Computed values

With r2SCAN50, we obtain for MgGa2SnO6 (space group R3, rhombohedral) a calculated largest gap near E_F of 7.756 eV and a calculated electronic gap between occupied and empty levels of 7.756 eV. With TPSSh, we obtain for In2GaBAs4 (space group Pmm2, orthorhombic) a calculated largest gap near E_F of 0.416 eV and a calculated electronic gap between occupied and empty levels of 0.416 eV. Calculations on Ta2NbVO10 (space group Amm2, orthorhombic) with SCAN yield a calculated largest gap near E_F of 2.343 eV and a calculated electronic gap between occupied and empty levels of 2.343 eV. Calculations on Ga6TeSe2S3 (space group P3m1, trigonal) with HSE06+D3(BJ) yield a calculated largest gap near E_F of 0.964 eV and a calculated electronic gap between occupied and empty levels of 0.964 eV. Calculations on As substituting for Te (site 3 of 4) in MgCd3Te4 (space group Cm) (1 in 24) with HSE06 hybrid DFT yield a calculated largest gap near E_F of 1.750 eV and a calculated electronic gap between occupied and empty levels of 0.000 eV. Calculations on Ge substituting for In in Mg2AgInTe4 (space group I-42m) (1 in 4) with HSE06 hybrid DFT yield a calculated largest gap near E_F of 0.893 eV and a calculated electronic gap between occupied and empty levels of 0.000 eV. Calculations on Cs2MnBr6 (space group Fm-3m, cubic) with r2SCAN+rVV10 yield a calculated largest gap near E_F of 0.640 eV and a calculated electronic gap between occupied and empty levels of 0.544 eV. With rVV10, we obtain for ThSe2Cl2 (space group C2/m, monoclinic) a calculated largest gap near E_F of 0.734 eV and a calculated electronic gap between occupied and empty levels of 0.734 eV. With HSE06 hybrid DFT, we obtain for the point defect H_O (site 1 of 2) in SiO2 (space group P6322, hexagonal) (sublattice concentration 1/24) a calculated largest gap near E_F of 4.024 eV, a calculated electronic gap between occupied and empty levels of 2.343 eV, a total spin magnetic moment of the cell of 1 μ_B and a max. atomic spin moment m_s of 0.209 μ_B. Experiment gives undoped SiO2 (phase not stated) a band gap of 9.0 eV (indirect). With GGA-PBEsol, we obtain for ramsdellite TiO2 (space group Pnma, orthorhombic) a calculated largest gap near E_F of 2.567 eV and a calculated electronic gap between occupied and empty levels of 2.567 eV. Experiment gives TiO2 (phase not stated) a band gap of 3.2 eV (bulk). With vdW-DF2, we obtain for Br substituting for F in PdPbF6 (space group R-3) (1 in 24) a calculated largest gap near E_F of 1.329 eV and a calculated electronic gap between occupied and empty levels of 1.329 eV. With DD-r2SCANH, we obtain for the point defect Tc_Re in Li5ReN4 (space group Pmmn, orthorhombic) (sublattice concentration 1/4) a calculated largest gap near E_F of 4.451 eV and a calculated electronic gap between occupied and empty levels of 4.451 eV. Calculations on the neutral point defect V_S in ordered ZnS0.25Se0.75 (space group P-43m, cubic) (32-atom simulation cell) with DD-r2SCANH yield a calculated largest gap near E_F of 3.079 eV and a calculated electronic gap between occupied and empty levels of 3.079 eV. Calculations on the neutral point defect V_O in RbLuO2 (space group P63/mmc, hexagonal) (32-atom simulation cell) with HSE06 hybrid DFT yield a calculated largest gap near E_F of 3.140 eV and a calculated electronic gap between occupied and empty levels of 1.519 eV. With HSEsol, we obtain for V8O19N (space group P1) a calculated largest gap near E_F of 2.286 eV, a calculated electronic gap between occupied and empty levels of 2.286 eV and a max. atomic spin moment m_s of 0.584 μ_B. With r2SCAN+rVV10, we obtain for the point defect Hg_Cu in delafossite YCuO2 (space group R-3m, rhombohedral) (sublattice concentration 1/7) (remark: doubtful) a calculated largest gap near E_F of 0.961 eV. In experiments on undoped YCuO2 (phase not stated), the optical gap is 3.5 eV. With DD-RSH-CAM, we obtain for BaCdOSe (space group P63mc, hexagonal) a calculated largest gap near E_F of 3.309 eV and a calculated electronic gap between occupied and empty levels of 3.309 eV. Calculations on the neutral point defect Na_i in KNaTeBr6 (space group P312, trigonal) (27-atom simulation cell) with r2SCAN meta-GGA yield a calculated largest gap near E_F of 2.205 eV and a calculated electronic gap between occupied and empty levels of 0.000 eV. Calculations on the point defect Co_Cr (4-fold site) in Ca2Cr2O5 (space group Cm, monoclinic) (sublattice concentration 1/8) with HSE06 hybrid DFT (remark: not the ground state) yield a calculated largest gap near E_F of 2.419 eV, a calculated electronic gap between occupied and empty levels of 2.419 eV, a total spin magnetic moment of the cell of 23 μ_B and a max. atomic spin moment m_s of 2.549 μ_B. Calculations on the neutral point defect Cu_W in CaCuW2O8 (space group P-1, triclinic) (36-atom simulation cell) with r2SCAN+D3(BJ)-ATM yield a calculated largest gap near E_F of 1.769 eV and a calculated electronic gap between occupied and empty levels of 0.618 eV. With HSE06 hybrid DFT, we obtain for ordered Mg0.625Zn0.375O (space group P2/m, monoclinic) a calculated largest gap near E_F of 4.757 eV and a calculated electronic gap between occupied and empty levels of 4.757 eV. With DD-r2SCANH, we obtain for the neutral point defect V_O (next to 2 Hf and 1 Ti) in HfTi2SiO8 (space group P2/m, monoclinic) (48-atom simulation cell) a calculated largest gap near E_F of 2.130 eV, a total spin magnetic moment of the cell of 0.000 μ_B and a max. atomic spin moment m_s of 0.449 μ_B. With B1WC, we obtain for the point defect Li_Sn in Sn6SiO8 (space group I-4m2, tetragonal) (sublattice concentration 1/12) (remark: doubtful) a calculated largest gap near E_F of 1.326 eV, a total spin magnetic moment of the cell of 0.500 μ_B and a max. atomic spin moment m_s of 0.043 μ_B. With HISS, we obtain for a neutral As interstitial in In3GaAs3Sb (space group P1) (32-atom cell) a calculated largest gap near E_F of 0.465 eV, a calculated electronic gap between occupied and empty levels of 0.465 eV, a total spin magnetic moment of the cell of 1 μ_B and a max. atomic spin moment m_s of 0.233 μ_B.